r2SCAN on r2SCAN+rVV10 geometries gives a free-standing (101) film of 6 cation layers cut from tetragonal (P42/nmc) ZrO2 (indexed on a 3.6 × 3.6 × 5.2 Å cell, bare, doped with 2 Ga for Zr and 1 O vacancy per 45 Å² cell, dopants in the outermost cation layer) (remark: not checked against measurements) a solution energy (taking up β-Ga2O3 and giving off monoclinic ZrO2) of 0.322 eV per Ga and a change on doping in the vacuum-level step (face near the dopants minus far face) of 0.14 eV.